## Ga5Al2P4Sb3 [R3m, #160], (10-10) in-plane biaxial strain of -2.4%
DFT (r2SCAN) results
a-axis length: 4.095 angstrom
cell length c: 68.46 angstrom
crystal density: 4.561 g cm⁻³
average nearest-neighbor distance ⟨d_NN⟩: 2.404 angstrom
distance from antimony to the closest atom in its first coordination shell: 2.545 angstrom
largest Sb–ligand distance in the first coordination shell: 2.607 angstrom

## K2PbCl4 [C2/m, #12], (001) in-plane biaxial strain of +0.8%
hybrid DFT (HSE06) results
a-axis length: 14.62 angstrom
cell parameter along the b axis: 4.220 angstrom
cell length c: 8.808 angstrom
crystal density: 3.099 g cm⁻³
average nearest-neighbor distance ⟨d_NN⟩: 2.986 angstrom
distance from chlorine to the closest atom in its first coordination shell: 2.838 angstrom